crystal, case, method, remark, "orders of magnitude in uptake-rate ratio, Mo(110) over hydroxylated SiC, at 250 °C", "orders of magnitude in uptake-rate ratio, Mo(110) over hydroxylated SiC, at 400 °C", "orders of magnitude in uptake-rate ratio, Mo(110) over hydroxylated SiC, at 550 °C"
"bare Mo(110) versus 4H-SiC(0001), with one OH on each top Si atom", "initial uptake of MoOCl4 with no inhibitor, precursor at 10 Pa", transition-state theory on rev-vdW-DF2//r2SCAN+rVV10 (no better than guessing on published processes), "this method missed its lab check on sticking probabilities; first steps on ideal surfaces, not a film's selectivity; this approach missed its lab check on selectivity; uptake on Mo(110) may be too high; uptake on hydroxylated SiC may be too high", 12.1, 10.6, 9.6